Formula; Space group; System; Functional; Remark; Result
TiCrC2; R-3m; (11-20) surface, 7.3 Å film; optB86b-vdW; doubtful; work function 4.57 eV
monoclinic intermetallic Ag₂CuAl₂; C2/m; -; PET-OMat-S (machine-learned potential); -; lowest optical phonon at the zone centre (negative if imaginary) 75.71 cm⁻¹
rhombohedral Cd₂SSe; R3m; neutral point defect V(S) (site 1 of 2), 32-atom host supercell, chemical potentials taken from the elemental phases; PET-OMat-S (machine-learned potential); -; formation energy 2.67 eV
bismuth telluroiodide; -; point defect Si(Bi) in a sheet, biaxial strain ε_∥ = +0.75%, Si doping level 25%; HSE06; doubtful; electron affinity 4.85 eV
trigonal chromium iron sulfide (CrFeS₂); P3̄m1; -; PBE; -; net magnetic moment 1.50 μB/atom
monoclinic ScSbTe₃; P2/m; isolated sheet, 3-layer slab; PBE+D3(BJ); doubtful: the gap is so narrow that the bands may be inverted; mean electron effective mass 0.27 m_e
SiGe4C7; Cm; -; r2SCAN; -; theoretical band gap 0.00 eV
trigonal TaMoSe₃Te; P3m1; point defect Sb(Te), 1-in-4 replacement; PBE; -; density of states within about 0.4 eV of the Fermi level 0.402 states/eV per atom
Si₂CO₂; -; point defect Ga(Si) in a sheet, 1-in-8 replacement; PBE; doubtful: it includes the strain energy of another functional's geometry; substitution energy 3.15 eV
AgCuAl; C2/m; (100) surface, 13.1 Å film; PET-OMat-S (machine-learned potential); -; surface energy 1.11 J/m2
hexagonal Sc₂SeTe₂; P6̄m2; neutral point defect Se(Te), 35-atom host supercell, chemical potentials taken from the elemental phases; MACE-MPA-0 (machine-learned potential); -; formation energy -0.37 eV
rhombohedral InGaNAs; R3m; point defect O(N), 1-in-7 replacement; PBE; -; substitution energy -2.42 eV
trigonal GaAlPSb; P3m1; (112̄0) face, 8.2 Å thick; PBE+D3(BJ); -; ionization energy 5.05 eV
GeSi5N8; Pm; O substituting for N (site 3 of 8), 1 in 16; PBE; -; substitution energy 0.02 eV
cubic Al₄As₃P; P4̄3m; -; LDA; -; "longitudinal speed of sound in a polycrystal 6.271 km/s; transverse speed of sound in a polycrystal 3.532 km/s; elastic Debye temperature 418.0 K"
monoclinic Bi₂InSbS₆; Cm; isolated sheet, 2-layer slab; PBE+D3(BJ); doubtful; ionization energy 6.22 eV